{"compound": "B-V2O5", "space_group": "C2/c", "system": "Ru substituting for V, 1 in 8", "method": "PBEsol", "remark": "doubtful: two programs disagree under PBEsol", "largest atomic spin magnetic moment [Bohr magnetons]": 1.213}
{"compound": "VMo3Te8", "space_group": "P-6m2", "system": "neutral vacancy on the molybdenum sublattice (site 1 of 2), supercell size: 36 atoms", "method": "SOGGA", "largest atomic spin magnetic moment [Bohr magnetons]": 0.907}
{"compound": "HgMnTe2", "space_group": "R-3m", "method": "HSE06", "largest atomic spin magnetic moment [Bohr magnetons]": 4.019}
{"compound": "CrSb3S8", "space_group": "R-3m", "method": "LDA", "remark": "doubtful: the run may have ended in a false, metastable or unconverged electronic or spin state", "largest atomic spin magnetic moment [Bohr magnetons]": 0.000}
{"compound": "Ba8BO15", "space_group": "Cm", "method": "PBEsol", "remark": "doubtful: the moment doesn't fit the electron count, so bands are partly filled on this k-mesh", "largest atomic spin magnetic moment [Bohr magnetons]": 0.059}
{"compound": "PNF2", "space_group": "Cmc21", "system": "Mo substituting for P, 1 in 8", "method": "r2SCAN+D3(BJ)", "remark": "doubtful", "largest atomic spin magnetic moment [Bohr magnetons]": 0.535}
{"compound": "CrLiCs2Br6", "space_group": "P-3m1", "method": "PBEsol+SOC", "largest atomic spin magnetic moment [Bohr magnetons]": 2.915, "maximum absolute m_orb over all atomic sites [Bohr magnetons]": 0.023}
{"compound": "U2O2Te", "space_group": "I4/mmm", "method": "r2SCAN", "largest atomic spin magnetic moment [Bohr magnetons]": 2.711}
{"compound": "ZnMnIn2F6", "space_group": "Fm-3m", "method": "r2SCAN+rVV10", "largest atomic spin magnetic moment [Bohr magnetons]": 4.416}
{"compound": "ZnNiCoZr", "space_group": "F-43m", "system": "neutral nickel-on-cobalt antisite defect, supercell size: 32 atoms", "method": "r2SCAN", "remark": "doubtful", "largest atomic spin magnetic moment [Bohr magnetons]": 1.234}
{"compound": "Zr2CaTeO8", "space_group": "Cmmm", "system": "phosphorus atom occupying an oxygen lattice site (next to 1 Ca, 1 O and 2 Zr), 6.25% P doping", "method": "r2SCAN", "remark": "doubtful", "largest atomic spin magnetic moment [Bohr magnetons]": 0.584}
{"compound": "AlVSc2O6", "space_group": "R3", "method": "PBEsol+SOC", "largest atomic spin magnetic moment [Bohr magnetons]": 1.731, "maximum absolute m_orb over all atomic sites [Bohr magnetons]": 0.062}